Calculated properties

[GAM] monoclinic InS3Sc (Cc), Cl_S (next to 2 In and 1 Sc), 1 in 18 (remark: doubtful): total magnetic moment per cell = 0.194 Bohr magnetons, largest atomic spin magnetic moment = 0.034 Bohr magnetons
[r²SCAN] cubic H6IrNaRa (F-43m), neutral Ir_Na, 36-atom cell, from the pure elements (remark: doubtful: the run may have ended in a false, metastable or unconverged electronic or spin state): energy of formation = 7.28 eV
[GGA-PBEsol] Cu2ZnSnS4 (I-4), Cd substituting for Sn, 1 in 4 (remark: doubtful): theoretical largest energy gap near the Fermi level = 0.318 eV
[rev-vdW-DF2] cubic Ge6Hf4Ru7 (Im-3m): D(E) averaged from about 0.4 eV below to about 0.4 eV above E_F = 0.546 states/eV per atom
[GGA-PBEsol] tetragonal Ge4Nb2Sb4TaV (I4mm): D(E) averaged from about 0.4 eV below to about 0.4 eV above E_F = 0.314 states/eV per atom, mixing energy relative to NbVGe2Sb2 and NbTaGe2Sb2 in the P4mm structure = 6.003 meV atom⁻¹
[r²SCAN] tetragonal Ge2Hf2Ru (100) (P4/mbm), 6.4 Å film: theoretical electronic band gap = 0.00 eV
[r²SCAN+SOC] A15 niobium-three-tin, Au_Nb, 1 in 24: D(E) averaged from about 0.4 eV below to about 0.4 eV above E_F = 0.869 states/eV per atom
[HSE] orthorhombic GdRhSi (110) (Pnma), 7.3 Å film: work function φ = 3.52 eV
[GGA-PBEsol] AuCu3-type Sn3U (111), 10.5 Å film (remark: not the ground state; doubtful): D(E) averaged from about 0.2 eV below to about 0.2 eV above E_F = 1.966 states/eV per atom, spin polarization near E_F = -0.07 %, largest atomic spin magnetic moment = 2.242 Bohr magnetons
[HSEsol] GeRhTe3, isolated sheet: ionization potential = 5.31 eV
[HSE06+D3] InGa5Te3Se3 (Cm): average layer spacing d_avg = 7.451 angstrom
[r²SCAN] CdHgS2 (P-4m2), (100) surface, 10.4 Å film: E_vac − E_CBM = 4.69 eV